We ran r2SCAN molecular dynamics on the recoil ejection of HfCl from the surface of amorphous HfO2 with 6.7 OH per nm², then modified (OH replaced by Cl: 0.8 per nm²) (kick along the outward normal to the group HfCl as a whole, which has 6 Hf-O bonds to the surface and whose Hf lies 2.19 Å below the highest atom, 1.19 nm² cell at 0 K, one trajectory after a recoil of 14.72 eV) (remark: may be off, as the trajectory didn't conserve energy well; a learned potential made the glass) and found that its angle of departure from the surface normal as the recoiling HfCl(OH)₄ comes clear is 12 degrees, its E_trans,∥(HfCl(OH)₄) on clearing the surface is 0.12 eV, its ro-vibrational KE of HfCl(OH)₄ upon detachment from the surface is 1.39 eV, its E_kin of the slab at the instant the ejected HfCl(OH)₄ clears the surface is 1.02 eV and its maximum atomic displacement in the slab as the HfCl(OH)₄ clears the surface is 0.85 angstrom.
When the recoil ejection of RuH from the surface of Ru(0001), with a full layer of H in fcc hollows (kick along the outward normal to the group RuH as a whole with ligands that it shared with its neighbours, which has 9 Ru-Ru, 2 Ru-H and 2 H-Ru bonds to the surface and whose Ru lies 1.04 Å below the highest atom, 1.01 nm² cell at 0 K, one trajectory after a recoil of 8.631 eV) is calculated with r2SCAN molecular dynamics, the θ_exit (from the surface normal, as the Ru comes clear) is 2 degrees, the E∥ of Ru as it clears the surface is 0.00 eV, the Ek(slab) when the Ru gets clear of the surface is 0.17 eV and the Δr_max of the slab atoms as the ejected Ru comes clear is 0.26 angstrom.
We ran r2SCAN molecular dynamics on the recoil ejection of MoH from the surface of initially bare Mo(110), then modified (added H: 10.7 per nm²) (kick along the outward normal to the group MoH as a whole with ligands that it shared with its neighbours, which has 10 Mo-Mo, 2 Mo-H and 2 H-Mo bonds to the surface and whose Mo lies 1.06 Å below the highest atom, 0.84 nm² cell at 0 K, one trajectory after a recoil of 8.915 eV) and found that its θ_exit (from the surface normal, as the Mo comes clear) is 22 degrees, its E∥ of Mo as it clears the surface is 0.09 eV, its Ek(slab) when the Mo gets clear of the surface is 0.41 eV and its Δr_max of the slab atoms as the ejected Mo comes clear is 0.33 angstrom.
When the recoil ejection of SiF(OH) from the surface of SiO₂ α-quartz (0001) with 9.7 Q2 silanols per nm², subsequently modified by adding 0.7 HF per nm² (18.82 eV center-of-mass recoil of SiF(OH) along the outward normal, with its Si atom 3.17 Å below the highest atom and 2 Si-O bonds to the substrate, cell area 1.44 nm², T = 0 K, one trajectory) is calculated with r2SCAN molecular dynamics (remark: may be off, as the trajectory didn't conserve energy well), the angle of departure from the surface normal as the recoiling SiFO(OH) comes clear is 35 degrees, the E_trans,∥(SiFO(OH)) on clearing the surface is 0.40 eV, the ro-vibrational KE of SiFO(OH) upon detachment from the surface is 1.02 eV, the E_kin of the slab at the instant the ejected SiFO(OH) clears the surface is 5.28 eV and the maximum atomic displacement in the slab as the SiFO(OH) clears the surface is 1.70 angstrom.